First-principles data

Within PET-OMat-S (machine-learned potential), Pb5 Se4 Te1 [P-6m2] is found to have a volume of 38.3 Å³/atom.
Co3 Cu1 Sn4 [P3m1] was studied in r²SCAN+rVV10, where its density equals 7.652 g/cm³, its lattice constant a equals 3.919 Å, its lattice constant c equals 11.67 Å and its mean distance from the Sn site to its first shell of neighbours equals 3.011 Å.
Within r²SCAN, Nb1 O7 Sr2 Ta1 [Amm2] is found to have a theoretical band gap of 3.06 eV.
CaPdIn6 [P4/mmm] was studied in PET-OMAD-S (machine-learned potential), where its shear modulus (Hill average) equals 14.94 GPa, its Young's modulus (Hill average) equals 40.99 GPa, its elastic constant C11 equals 71.07 GPa, its elastic constant C12 equals 38.46 GPa, its elastic constant C13 equals 46.51 GPa and its elastic constant C33 equals 76.37 GPa.